bare Co(0001), surface Co atom (bonded to 9 Co, and to F of the adsorbate; 0.1 Å above the adsorbate-free surface's top heavy atom; one of 4 alike) beside reacted F2 (split into 2 × F (on Co)), coverage 1.19 per nm²; PBEsol ΔSCF on r²SCAN+rVV10 geometries (remark: its lab check passed, but had no case like this; its calibration, in a metal, may not carry over; other products may be lower; about the mean of a spin-split line); Co 2p3/2 core-level binding energy (CLBE, Fermi-level reference, aligned to one measured peak): 778.15 eV
clean Si-Co-Si trilayer-terminated CoSi2(111), surface Co atom (bonded to 7 Si, and to Se of the adsorbate; 0.5 Å below the adsorbate-free surface's top heavy atom) beside reacted H2Se (split into HSe (on Co and Si) and H (on Co)), surface coverage 0.91 nm⁻²; r²SCAN ΔSCF on r²SCAN+rVV10 geometries (remark: its lab check passed, but had no case like this; its calibration, in a metal, may not carry over; other products may be lower); Co 2p3/2 core-level binding energy (CLBE, Fermi-level reference, aligned to one measured peak): 778.34 eV